Simulation summary

Within DFT (PBEsol), a 5-atom Pt cluster on monolayer WS2 (unreacted with the surface) (remark: the same calculation in r2SCAN+rVV10 missed its lab check) is found to have an energy of the heaped or upright form less the flat-lying form of -1.30 eV.
Within transition-state theory on r²SCAN+rVV10, the reaction Si-H* + Mo(NMe2)4 → Si-NMe2* + MoH(NMe2)3 (Mo(NMe2)4 = tetrakis(dimethylamido)molybdenum) on Si(100)-(2×1):H with one H per dimer atom (1.18 nm² periodic slab, gas held at 10 Pa) (remark: this method missed its lab check on sticking probabilities; an electron probably moves on adsorption; from a constrained structure, not a true saddle; with estimated vibrations) is found to have a log10 of the site-normalised net rate (s⁻¹) at 150 °C, parallel reactions not considered of -5.0, a log10 of the site-normalised net rate (s⁻¹) at 250 °C, parallel reactions not considered of -4.3, a log10 of the site-normalised net rate (s⁻¹) at 350 °C, parallel reactions not considered of -3.7 and a log10 of the site-normalised net rate (s⁻¹) at 450 °C, parallel reactions not considered of -3.3.
Within HSE06 hybrid DFT, CH on P's site in free-standing monolayer phosphorene (remark: not checked against measurements) is found to have a formation energy when neutral (from graphite, H2 gas and black P) of 0.54 eV and a formation energy when neutral (with P from the monolayer itself and the rest from the elements) of 0.55 eV.
Randomly placed interstitial B atoms in Rh [Fm-3m] (2.9 per 100 lattice sites) was studied in DFT (PBEsol), where its typical nearest-neighbor distance d(B–B) equals 4.60 Å, its typical dNN(B→Rh) equals 2.02 Å and its typical nearest-neighbor distance d(Rh–Rh) equals 2.62 Å.
the reaction 54 TiAl(s) + Ti(N(CH3)2)4(g) → 27 TiAl2(s) + 4 Ti2N(s) + 12 TiH2(s) + 8 TiC(s) was studied in RPBE//rev-vdW-DF2 (remark: this method missed its lab check, putting depositions too far uphill), where its reaction energy without zero-point or thermal corrections equals -26.66 eV, its Gibbs reaction energy at 200 °C, all gases at 1 bar each equals -24.95 eV, its Gibbs reaction energy at 300 °C, all gases at 1 bar each equals -24.19 eV and its Gibbs reaction energy at 400 °C, all gases at 1 bar each equals -23.47 eV.
Within transition-state theory on optB88-vdW//r²SCAN+rVV10, HfCl4 adsorbed on a full inhibitor layer of ethanol (bound by EtOH + OH* → C2H5O* + H2O; 4.5 per nm²), less one molecule per cell, on m-ZrO₂(-111) hydroxylated with 4.5 bridging OH nm⁻² (1.33 nm² periodic slab, gas held at 10 Pa) (remark: not checked against measurements; with estimated vibrations) is found to have a log10 θeq of the intact molecule at 250 °C, neglecting reactions of 0.0.
Within r2SCAN meta-GGA, an O atom (bonded to 3 In; 3.26 Å from the defect) at interstitial H (charge +1; as a hydroxyl; nearest metals In at 2.5 Å, In at 2.7 Å, Zn at 2.7 Å, In at 2.9 Å and In at 3.1 Å) in amorphous InGaZnO_x (In/Ga/Zn molar ratio 10/1/1) (remark: not checked against measurements; a learned potential made the glass; without the cell's charged background, about 0.2 eV higher per unit of positive charge; with the core hole its sign may differ) is found to have an initial-state ΔBE(O 1s) vs. the O mean in the defect-free film of 0.01 eV and an initial-state O 1s core-level binding energy shift relative to the same atom in the defect-free structure of 0.00 eV.
The reaction [C4H9N]H* + Ru(EtCp)2 → [C4H9N]Ru(EtCp)* + EtCpH (Ru(EtCp)2 = bis(ethylcyclopentadienyl)ruthenium) at a full inhibitor layer of butylamine (bound by BuNH2 → C4H10N* + ½ H2; 2.5 per nm²) on clean Ru(0001) surface (1.57 nm² periodic slab, gas held at 10 Pa) was studied in transition-state theory on rev-vdW-DF2//r²SCAN+rVV10 (remark: not checked against measurements; an unconfirmed saddle; the product can fall back, so it assumes a further step that takes 1 s; the separated products may be too high; with estimated vibrations), where its log10 of the site-normalised net rate (s⁻¹) at 150 °C, parallel reactions not considered equals -25.5, its log10 of the site-normalised net rate (s⁻¹) at 250 °C, parallel reactions not considered equals -20.6 and its log10 of the site-normalised net rate (s⁻¹) at 350 °C, parallel reactions not considered equals -17.1.
Within r²SCAN+rVV10, H2O2 adsorbed on bare TiN(100) (coverage 0.86 per nm², intact) (remark: at best metastable, as a reacted form is lower in r2SCAN+rVV10) is found to have an E_def(surface) of 0.05 eV, an adsorbate distortion energy of 0.04 eV, an adsorbate-surface interaction energy relative to the deformed fragments of -1.06 eV, a nonlocal dispersion contribution to the adsorption energy of -0.18 eV, a change in zero-point energy upon adsorption of 0.05 eV and a highest harmonic vibrational frequency of the adsorbate of 3654 cm⁻¹.
Within DD-PBE0 on r²SCAN geometries, an extra K atom in amorphous ZrSiO4 (charge +1, mean over cells) (remark: not checked against measurements; a learned potential made the glass) is found to have a barrier for 10 Å migration out of its deepest site of 2.97 eV.
A Sb substitutional on N (Sb_N) in GaN (spin magnetic moments of 1 and 2 μB in charge states +3 and +2, respectively) was studied in HSE06 hybrid DFT (remark: the spin is unsure), where its (3+/2+) CTL above the VBM equals 0.20 eV and its (3+/2+) CTL below the CBM equals 3.01 eV.
the silicon nitride wet-etch step in which two HF molecules cleave the Si-N bond of the model cluster Si(NH₂)₃-N(SiH₃)₂ in water (reactants plus 3 explicit H2O, preformed etchant complex conc. 1 M, associative mechanism) was studied in ωB97M-V/SMD//B3LYP-D4 (remark: this method missed its lab check; probably overstates the barrier, as another protonated group would leave first; another path, with a much lower barrier, may be taken instead; ωB97M-V's Si-N barriers are far below those from measured etch rates), where its Gibbs free energy barrier at 25 °C (largest rise from the reactants or any preceding minimum) equals 79.6 kJ/mol and its log10 of the per-bond transition state theory rate in s⁻¹ at 25 °C with 1 M preformed etchant complex equals -1.2.
Within DD-r²SCAN, a Co interstitial (Coᵢ) in 4H-SiC (spin magnetic moments of 1 and 0 μB in charge states 0 and -1, respectively) (remark: one charge is never the lowest (negative U)) is found to have a (0/-) CTL above the VBM of 2.17 eV and a (0/-) CTL below the CBM of 1.34 eV.
Within scalar-relativistic Hartree-Fock, a free pair of neutral nitrogen and platinum atoms (most stable electronic state found, E = 0 for the dissociated atoms) (remark: not checked against measurements) is found to have a pair interaction energy at an interatomic distance of 0.5 Å of 834.0 eV, a pair interaction energy at an interatomic distance of 0.6 Å of 458.9 eV and a pair interaction energy at an interatomic distance of 0.7 Å of 254.9 eV.
A C substitutional on Al (C_Al) in α-Al₂O₃ [R-3c, #167] (charge 0, spin 1/2, about C3 symmetry, nucleus: O with 1 C at 1.40 Å and 3 Al at 1.95 to 2.19 Å, 1.4 Å from the atom with the most spin, mean of 3 alike) was studied in DD-PBE0 on HSE06 geometries, where its isotropic part of the ¹⁷O hyperfine tensor equals -34.4 MHz, its A_dip(¹⁷O) (A∥ = A_iso + 2A_dip) equals -11.9 MHz, its ¹⁷O NQCC equals -9.34 MHz and its Voronoi atomic spin population ρ equals 0.058 electrons.
HfO₂ (Pca2₁) ((111)-oriented film at +1% biaxial strain, lowest unconstrained polarization-switching path found for 32 formula units) was studied in r²SCAN+rVV10 (remark: not checked against measurements), where its polarization reversal barrier equals 60.7 meV per formula unit.
gaseous RuH(PF3) (name: hydrido(trifluorophosphine)ruthenium) was studied in r²SCAN-D4//ωB97X-D3(BJ) (remark: not checked against measurements; an electronic state is unsure), where its electron affinity (adiabatic) equals 1.33 eV and its vertical detachment energy (VDE) of the anion equals 2.34 eV.
Zn–O scission by HF₂⁻(aq) in a cluster model of In, Ga, Zn or Sn oxide such as IGZO or ITO (Zn(OH)(H₂O)₂–OSn(OH)₃) (pathway with the entering group first bound to the metal, at 1 M etchant with 3 more explicit waters) was studied in ωB97M-V/SMD//B3LYP-D4 (remark: this method missed its lab check; includes the metal's uptake of water; the metal may hold too few waters; forms with a further bridge, which can be much lower, were left out), where its reactant complex (RC) electronic energy relative to infinitely separated reactants equals -177.3 kJ/mol, its ΔE‡_el (separated reactants → TS1, Zn-F bond formation) equals -172.6 kJ/mol, its ΔE_elec(separated reactants → IM1, bond unbroken, new metal-bound group other than H2O) equals -189.7 kJ/mol, its E_elec of the Zn–F bond-forming transition state TS2 relative to the sum of the isolated reactant energies equals -180.2 kJ/mol, its IM2 electronic energy vs. isolated reactants (non-water ligand added to metal, target bond unbroken) equals -197.6 kJ/mol and its electronic energy of TS3 (Zn-O bond cleavage) relative to the separated reactants equals -166.0 kJ/mol.
Within r²SCAN ΔSCF on r²SCAN+rVV10 geometries, an N atom (in C9H24HfN3; bonded to 2 C and Hf; one of 3 alike) of the adsorbed product of the step O-H* + Hf(NEtMe)4 → O-Hf(NEtMe)3* + HNEtMe on α-cristobalite SiO₂ (101) with silanol number αOH = 4.9 nm⁻² (single silanols) (adsorbate coverage of 0.61 per nm²) (remark: not checked against measurements; the product may have lower forms) is found to have a ΔBE(N 1s) relative to N bonded to 2 C and 1 Hf in Hf(NEtMe)4(g) of 0.17 eV, an initial-state contribution to the N 1s core-level shift relative to N bonded to 2 C and Hf in gas-phase Hf(NEtMe)4 of 0.60 eV and a N 1s BE shift due to core-hole screening, relative to N coordinated by 2 C and Hf in gas-phase TEMAH of -0.43 eV.
Within HSE06 on r²SCAN geometries, an O atom (bonded to 2 In and 2 Ga; 3.66 Å from the defect) at interstitial H (charge +1; as a hydroxyl; nearest metals In at 2.6 Å, In at 2.6 Å, Zn at 2.8 Å, Ga at 3.0 Å and Ga at 3.0 Å) in amorphous InGaZnO4 of low density (5.53 g/cm³) (remark: such values missed their lab check; a learned potential made the glass) is found to have a C_Q(¹⁷O) of 1.53 MHz.
a free pair of neutral aluminum and cesium atoms (lowest state found, impact parameter b = 0, vs. Ecm) was studied in scalar-relativistic MP2 (remark: not checked against measurements), where its classical turning point at 1 eV equals 2.447 Å, its classical turning point at 3 eV equals 2.159 Å, its classical turning point at 10 eV equals 1.791 Å, its classical turning point at 30 eV equals 1.462 Å, its classical turning point at 100 eV equals 1.097 Å and its classical turning point at 300 eV equals 0.806 Å.
Within rev-vdW-DF2, the O_Si defect 3.1 Å beneath the Ni-terminated (100) surface of δ-Ni₂Si (indexed with b < a < c, O off-site after relaxation) (remark: this method missed its lab check on pure metals; the clean slab may be magnetic) is found to have an incorporation energy of O in place of Si (vs. gaseous H₂O less H₂ for O, crystalline Si for the removed atom) of 3.78 eV.
Within HSE06-D3(BJ)//r²SCAN+rVV10, the reaction PH3(g) → PH2* + H* (dissociative adsorption) at the two atoms of one dimer (bare Si and bare Si) on clean Si(001)-(2×1) surface with one As substituted just below the reaction site (cell cross-section 2.36 nm² parallel to the surface) (remark: r2SCAN+rVV10 missed its lab check on barriers; its electronic state is in doubt) is found to have an Ea (relative to the adsorbed state) of 0.89 eV, a relative energy of the transition state (zero = separated reactants) of -0.47 eV and a reverse barrier height Eb,rev of 1.72 eV.
Within rev-vdW-DF2//r²SCAN+rVV10, the etch step (*N)2(*NH)SiF + SF4(g) → (*N)2SiF2 + *NH(SF3) (SF4 breaking the Si-N back bond (to *NH)) on Si₃N₄(0001) (β phase) covered by NH₂ at 6.0 per nm² and NH at 6.0 per nm² (simulation cell with a 1.50 nm² cross-section parallel to the surface) (remark: not checked against measurements) is found to have an energy of reaction, separated reactants to product of 3.26 eV.